Simulation summary

[r2SCAN+rVV10] freestanding HfO2 membrane with (100) faces and 8 cation layers, derived from the tetragonal P42/nmc polymorph, indexed with a = 3.6 Å, b = 3.6 Å, c = 5.2 Å, coverage of 5 H2O per 37 Å² on each surface (remark: this method missed its lab check; it may have no barrier to the lower form; rough, as the bare film leaves this phase; only metastable): ΔE_ads per H2O vs. the bare slab (exothermic if negative) = -1.134 eV
[PBEsol on r2SCAN+rVV10 geometries] a free-standing (001) film of 4 cation layers cut from tetragonal (P42/nmc) ZrO2, indexed on a 3.6 × 3.6 × 5.2 Å cell, with 2 H2O taken up on each face per 26 Å² cell (remark: the same calculation in r2SCAN+rVV10 missed its lab check; the film left that phase as it relaxed, and what it became depends on the search): ΔE_ads per H2O vs. the bare slab (exothermic if negative) = -1.304 eV
[PBEsol on r2SCAN+rVV10 geometries] vacuum-separated Hf0.5Zr0.5O2 (101) slab containing 8 cation planes and constructed from the non-centrosymmetric orthorhombic structure (space group Pca2_1), 2 H2O adsorbed for every 37 Å² of each face, alternately stacked Hf and Zr planes, polar direction parallel to c (remark: the same calculation in r2SCAN+rVV10 missed its lab check; includes the effect of the field from its faces' net charge; it may have no barrier to the lower form; only metastable): ΔE_ads per H2O vs. the bare slab (exothermic if negative) = -1.617 eV